Simulation summary

formula; symmetry; functional; theoretical band gap [eV]
Cs2PbSb2; Ibam; HSE06; 0.91